We ran DD-PBE0 on HSE06 geometries on Fe on In's site in bixbyite In2O3 (space group Ia-3) (charge +2, spin 3/2, on the In site with 6 O at a mean 2.18 Å, about S6 symmetry, nucleus: In with 6 O at 2.11 to 2.25 Å, 3.84 Å from the atom with the most spin, mean of 6 alike) (remark: the isotropic part lacks core polarization) and found that its isotropic part of the ¹¹⁵In hyperfine interaction is 15.9 MHz and its axial hyperfine parameter b for indium-115 (with A∥ = a + 2b) is 0.41 MHz.
We ran r2SCAN on HSE06 geometries on the point defect P$_\text{O}$ in indium gallium zinc oxide (space group P2/m, no. 10) (Ga and Zn ordered in rows, charge +2, spin 1/2, on the O site with 2 Ga and 2 Zn at a mean 2.03 Å, about C1 symmetry, nucleus: In with 6 O at 2.06 to 2.38 Å, 3.06 Å from the atom with the most spin) (remark: this charge is never the stable one; the isotropic part lacks core polarization) and found that its isotropic part of the ¹¹⁵In hyperfine interaction is 91.1 MHz and its axial hyperfine parameter b for indium-115 (with A∥ = a + 2b) is 5.74 MHz.
We ran DD-PBE0 on HSE06 geometries on a vacancy of In in zinc-blende InP (space group F-43m) (charge -1, spin 1, about C2v symmetry, nucleus: In with 4 P at 2.53 to 2.59 Å, 4.86 Å from the atom with the most spin, mean of 4 alike) (remark: a lower, rearranged state exists; the ground state is unsure; the isotropic part lacks core polarization) and found that its isotropic part of the ¹¹⁵In hyperfine interaction is 12.5 MHz and its axial hyperfine parameter b for indium-115 (with A∥ = a + 2b) is 2.22 MHz.
We ran PBEsol on HSE06 geometries on the In$_\text{Si}$–V$_\text{Si}$ center in diamond cubic elemental silicon (charge -1, spin 1, about D3d symmetry, nucleus: In with 6 Si at 2.83 to 2.85 Å, part of the defect, 2.83 Å from the atom with the most spin) (remark: the isotropic part lacks core polarization) and found that its isotropic part of the ¹¹⁵In hyperfine interaction is -143 MHz and its axial hyperfine parameter b for indium-115 (with A∥ = a + 2b) is 1.27 MHz.